Simulation summary

monoclinic PbGe₂Si₃C₃Sn₃ in Cm was studied in DFT (LDA) (remark: doubtful: the cell and its end members may not have kept one structure), where its enthalpy of mixing ΔH_mix from the Cm end members GeSiCSn and PbSiCSn equals 45.3 meV/atom.